Calculated properties

CdMgSSe in P3m1, no. 156, (11-20) surface plane, 4.2 Å film by MACE-MPA-0 (machine-learned potential) → surface energy 0.30 J m-2
YAlN2 in R-3m, (11-20) surface, 6.4 Å film by PET-MAD-S 1.6+D3(BJ) (machine-learned potential) → surface energy 1.94 J m-2
PtCo2Si6 in Immm, no. 71, (001) surface plane, 22.8 Å film by DFT (PBEsol) → surface energy 1.98 J m-2
Ta2O5 in Cmmm, no. 65, (010) surface plane, 19.5 Å film by r2SCAN meta-GGA (remark: doubtful: it includes the strain energy of another functional's geometry) → surface energy 0.79 J m-2
PdAuSn2 in P-3m1, no. 164, (11-20) surface plane, 6.2 Å film by MACE-MPA-0 (machine-learned potential) → surface energy 0.70 J m-2
MgZn3S2Se2 in P3m1, no. 156, (11-20) surface plane, 10.0 Å film by PET-OMat-S (machine-learned potential) → surface energy 0.30 J m-2
CSi3 in P3m1, no. 156, (11-20) surface plane, 10.1 Å film by WC (remark: doubtful: it includes the strain energy of another functional's geometry) → surface energy 0.61 J m-2
GeSc2SeTe3 in Imm2, no. 44, (100) surface plane, 11.4 Å film by MACE-MPA-0 (machine-learned potential) → surface energy 0.12 J m-2
Fe3CoPtNi in Amm2, (010) surface, 7.4 Å film by EAM (force field) → surface energy 2.15 J m-2
ScIn3Te4 in I-42m, no. 121, (100) surface plane, 12.4 Å film by DFT (PBE) (remark: doubtful: it includes the strain energy of another functional's geometry) → surface energy 0.06 J m-2
Ti3CN2 in I4/mmm, (001) surface, 6.4 Å film by DFT-LDA (remark: doubtful: it includes the strain energy of another functional's geometry) → surface energy 1.63 J m-2
rock-salt CsCl in Fm-3m, no. 225, (001) surface plane, 3.4 Å film by PBE+D3(BJ) (remark: doubtful: it includes the strain energy of another functional's geometry) → surface energy 0.20 J m-2
wurtzite AlN, (10-10) surface plane, 8.1 Å film by MEAM (force field) → surface energy 1.61 J m-2
Mn3Ir in P63/mmc, no. 194, (10-10) surface plane, 8.9 Å film by DFT (PBEsol) (remark: doubtful) → surface energy 3.16 J m-2
WMo2Si6 in C222, no. 21, (001) surface plane, 6.5 Å film by DFT (PBE) (remark: doubtful: it includes the strain energy of another functional's geometry) → surface energy 1.99 J m-2
Y2CH2 in P-3m1, no. 164, (11-20) surface plane, 3.6 Å film by DFT (PBEsol) → surface energy 1.33 J m-2